| formula | symmetry | system | method | average outward breathing displacement of the defect's nearest neighbours [Å] | maximum host-atom displacement Δr_max [Å] |
|---|---|---|---|---|---|
| ordered Cd₀.₅Zn₀.₅S₀.₅Se₀.₅ | Pmc2₁, #26 | neutral S_Se defect, 32-atom cell | PBEsol | -0.090 | 0.104 |
| NaBaCeAsO₆ | F-43m, #216 | neutral Ce_Ba defect, 40-atom cell | PBEsol | -0.113 | 0.438 |